DFT results

With HSE06 on r2SCAN geometries, we obtain for an O atom (neighbours Ga at 1.87 Å (which has 5 O), In at 2.06 Å (5 O), In at 2.22 Å (5 O); 2.8 Å from the defect) at an O vacancy holding two H (charge 0; as two H on metals; the missing O was bonded to 1 In and 2 Ga; nearest metals Ga at 1.6 Å, In at 2.2 Å, Ga at 2.5 Å, Zn at 2.9 Å and Ga at 3.6 Å) in a-InGaZnO4 at a low density of 5.53 g/cm³ (remark: such values missed their lab check; a learned potential made the glass) an oxygen-17 quadrupolar coupling C_Q of 4.33 MHz and a quadrupolar asymmetry parameter η_Q of 0.57.